First-principles data

Calculations on BaPb(BO3)2 [R-3] with r²SCAN with the gap of HSE06, with independent particles yield a film k at 193 nm of 0.57 and a film refractive index at 193 nm of 1.73.
With r²SCAN with the gap of HSE06, with independent particles, we obtain for AlGeTe3 [P-31m] a film k at 193 nm of 2.55 and a film refractive index at 193 nm of 1.78.
Calculations on LaCu2In2 [P4/nmm] with r²SCAN+rVV10, with independent particles yield a film k at 193 nm of 2.07 and a film refractive index at 193 nm of 1.10.
With r²SCAN, with independent particles, we obtain for BaPd2O4 [I41/a] a film k at 193 nm of 0.92, a film refractive index at 193 nm of 1.83 and a thickness giving an optical density (OD) of 3 at a wavelength of 193 nm of 116 nm.
Calculations on CuPt-ordered In2SbAs [R3m] with r²SCAN+rVV10, with independent particles yield a film k at 193 nm of 2.23, a film refractive index at 193 nm of 0.93 and a thickness giving an optical density (OD) of 3 at a wavelength of 193 nm of 51 nm.
Calculations on HfV2O6 [C2/m] with r²SCAN+U with the gap of HSE06, with independent particles yield a film k at 193 nm of 0.82 and a film refractive index at 193 nm of 2.66.
Calculations on Y5Sn3 [P6_3/mcm] with r²SCAN, with independent particles yield a film k at 193 nm of 2.31 and a film refractive index at 193 nm of 1.29.
With r²SCAN, with independent particles, we obtain for Ca2Pd2Ga [C2/c] a film k at 193 nm of 1.42 and a film refractive index at 193 nm of 0.98.
Calculations on BiZr2O2 [I4/mmm] with r²SCAN, with independent particles yield a film k at 193 nm of 1.63, a film refractive index at 193 nm of 1.49 and a thickness giving an optical density (OD) of 3 at a wavelength of 193 nm of 67 nm.
Calculations on Ca2PrZn [I4/mmm] with r²SCAN+rVV10, with independent particles yield a film k at 193 nm of 1.69, a film refractive index at 193 nm of 1.07 and a thickness giving an optical density (OD) of 3 at a wavelength of 193 nm of 67 nm.
With r²SCAN, with independent particles, we obtain for Pr5Co2B6 [R-3m] a film k at 193 nm of 1.81, a film refractive index at 193 nm of 1.33 and a thickness giving an optical density (OD) of 3 at a wavelength of 193 nm of 61 nm.
With r²SCAN with the gap of HSE06, with independent particles, we obtain for CuZn2GaSe4 [I-4] a film k at 193 nm of 1.75 and a film refractive index at 193 nm of 2.98.
With r²SCAN with the gap of HSE06, with independent particles, we obtain for Ba2Zn2As3 [C2/m] a film k at 193 nm of 2.10 and a film refractive index at 193 nm of 1.37.
Calculations on Co5Ir2 [C2/m] with r²SCAN, with independent particles yield a film k at 193 nm of 1.74, a film refractive index at 193 nm of 1.19 and a thickness giving an optical density (OD) of 3 at a wavelength of 193 nm of 64 nm.
Calculations on LiPrTe [P4/nmm] with r²SCAN, with independent particles yield a film k at 193 nm of 2.09, a film refractive index at 193 nm of 1.67 and a thickness giving an optical density (OD) of 3 at a wavelength of 193 nm of 52 nm.
With r²SCAN, with independent particles, we obtain for UIr2Ge2 [P4/nmm] a film k at 193 nm of 1.96 and a film refractive index at 193 nm of 2.27.
With r²SCAN, with independent particles, we obtain for NiAs-type CuSn a film k at 193 nm of 2.02 and a film refractive index at 193 nm of 0.79.
Calculations on Ag6InF12 [R-3] with r²SCAN with the gap of HSE06, with independent particles yield a film k at 193 nm of 0.27 and a film refractive index at 193 nm of 1.63.
Calculations on ZrMn6Ge6 [P6/mmm] with r²SCAN, with independent particles yield a film k at 193 nm of 2.62, a film refractive index at 193 nm of 1.82 and a thickness giving an optical density (OD) of 3 at a wavelength of 193 nm of 40 nm.
Calculations on NaBa2O [Cmme] with r²SCAN+rVV10, with independent particles yield a film k at 193 nm of 0.49, a film refractive index at 193 nm of 1.20 and a thickness giving an optical density (OD) of 3 at a wavelength of 193 nm of 222 nm.
With r²SCAN, with independent particles, we obtain for Ba2NiRuO6 [P6_3/mmc] a film k at 193 nm of 0.71, a film refractive index at 193 nm of 1.72 and a thickness giving an optical density (OD) of 3 at a wavelength of 193 nm of 149 nm.
Calculations on BaMg5Bi4 [P-3m1] with r²SCAN with the gap of HSE06, with independent particles yield a film k at 193 nm of 2.00 and a film refractive index at 193 nm of 0.72.
Calculations on V3Mn4Al [Im-3m] with r²SCAN+rVV10, with independent particles yield a film k at 193 nm of 1.99 and a film refractive index at 193 nm of 1.10.
Calculations on Sr3CaSi8 [R32] with r²SCAN, with independent particles yield a film k at 193 nm of 2.15 and a film refractive index at 193 nm of 0.96.